Calculated properties

amorphous phase of In-Ga-Zn-O with 1:4:1 cation stoichiometry, Ga atom (bonded to 4 O; 2.94 Å from the defect) at an O vacancy holding two H (charge 0; as two H on metals; the missing O was bonded to 1 In, 1 Ga and 2 Zn; nearest metals Zn at 1.9 Å, Zn at 2.0 Å, In at 2.2 Å, Ga at 2.3 Å and Ga at 3.6 Å) / r2SCAN meta-GGA (remark: such values missed their lab check; a learned potential made the glass; includes a lasting rearrangement of the glass; the sign means little, as η is near 1) / quadrupole coupling C_Q of ⁷¹Ga: -19.2 MHz / field-gradient asymmetry η: 0.93